DFT-PBEsol predicts that the (10-10) surface of Co2FeSi6 (P-3m1, no. 164) (13.0 Å thin film) (remark: doubtful) has a mean nearest-neighbour distance of 2.273 Å, a slab thickness between the outermost nuclei of 11.86 Å and a shortest interatomic contact of 2.232 Å. DFT-PBE predicts that ordered Si0.75Ge2.25N4 (P1, no. 1) (remark: doubtful) has a hole effective mass (harmonic mean over directions) of 1.481 m0. DFT-PBEsol predicts that the (11-20) surface of Ti2PtNiGe2 (R3m) (6.1 Å film) has a mean nearest-neighbour distance of 2.386 Å, a slab thickness between the outermost nuclei of 4.112 Å and a shortest interatomic contact of 2.328 Å. DFT-PBEsol predicts that Li5Na (P-3m1, no. 164) has a formation energy from the elements of 0.03 eV per atom. PW91 predicts that the (11-20) surface of Si2CGe (R3m, no. 160) (8.8 Å thin film) has a workfunction of 4.63 eV. PBE+D3(BJ) predicts that a two-dimensional structure of HfSeTe (P3m1, no. 156) (4-layer-thick film) (remark: doubtful) has a workfunction of 4.84 eV. WC predicts that an arsenic dopant on a phosphorus site in ordered Al0.25Ga0.75P (P-42m, no. 111) (biaxial ε∥ = +2.4% on (001), doping level 1/16) (remark: doubtful: it includes the strain energy of another functional's geometry) has an energy of substitution of 0.19 eV. DFT-PBEsol predicts that the (100) surface of Nb2Mo3 (C2/m) (6.5 Å film) has a density of states N(E) averaged over approximately EF ± 0.2 eV of 1.194 states/eV per atom. DFT-PBE predicts that the (010) surface of Ge3Si2C (Cm, no. 8) (5.4 Å thin film) has a theoretical bandgap of 0.00 eV. optB86b-vdW gives the (10-10) surface of anti-CdI2-type dititanium oxide (P-3m1, no. 164) (12.9 Å thin film) a density of states N(E) averaged over approximately EF ± 0.2 eV of 1.053 states/eV per atom. rev-vdW-DF2 gives the (100) surface of RuCuAl4 (I422) (5.9 Å film) a theoretical bandgap of 0.00 eV. r²SCAN+rVV10 predicts that the (110) surface of zinc-blende GaBi (F-43m) (9.0 Å film) has an electron affinity (EA) of 3.96 eV.